Computed values

- Cd3Be2STe4 (space group Cm): LDA calculated energy band gap 1.0 eV
- Ba1 O6 Sn1 Ti1 Zr1 (space group No. 99), -2.25% biaxial strain in the (001) plane, other dimensions held: MACE-MPA-0 (machine-learned potential) energy relative to the unstrained structure 13.74 meV per atom, avg. in-plane stress (+ = tension) -7.037 GPa
- Bi2 Mg1 O4 (space group No. 12), at 6 GPa: r2SCAN reciprocal of the direction-averaged inverse hole effective mass 0.860 mₑ
- Mn2Co21B6 (space group Fm-3m), +1.5% biaxial strain in the (001) plane, other dimensions held: PBEsol magnetic moment per atom 0.9 μ_B/atom
- MgLu3Rh3Cu2 (space group Amm2): r2SCAN cell length a 3.923 Å, b lattice parameter 11.83 Å, unit-cell edge length c 6.943 Å, D_calc 10.15 g/cc, mean nearest-neighbor separation 2.658 Å, d_min(Rh–first shell) 2.563 Å
- K2LaNb5O15 (space group P4/mbm), -1.2% biaxial strain in the (001) plane: r2SCAN (remark: without LO-TO splitting) top zone-centre optical mode 949 1/cm
- Ni1 Pd3 Sb6 Sn2 (space group No. 148), +0.5% biaxial strain in the (10-10) plane: r2SCAN mean atomic volume 23 Å³/atom
- Al6 As6 Ga1 N1 (space group No. 8), +1.2% uniaxial strain along [100]: r2SCAN calculated energy band gap 0.7 eV
- Cu1 Lu2 O6 Sc1 (space group No. 2): r2SCAN cell length a 3.363 Å, b lattice parameter 5.259 Å, unit-cell edge length c 6.831 Å, D_calc 7.784 g/cc, mean nearest-neighbor separation 2.001 Å
- Cd1 S3 Sn2 (space group No. 65), Cmmm order: PBEsol formation enthalpy -0.5 eV/atom
- Ag2 Al1 Cu1 Se4 (space group No. 82): HSE06 DOS near EF (about ±0.2 eV) 0.636 states/eV per atom
- C₆H₂F₄O₂ (space group No. 14), at 3 GPa: r2SCAN+D3(BJ) calculated energy band gap 3.2 eV
- F8 In1 Na2 Ni1 (space group No. 10): rev-vdW-DF2 magnetic moment per atom 0.1 μ_B/atom
- Sr4TaNbN2O6 (space group Amm2): r2SCAN (remark: doubtful) conduction-band effective mass 0.34 mₑ
- Ag1 As1 Au2 S4 (space group No. 31): MACE-MPA-0 (machine-learned potential) mean atomic volume 24 Å³/atom
- C₁₆H₁₀ZnN₄O₂ (space group No. 2): rVV10 mean atomic volume 10 Å³/atom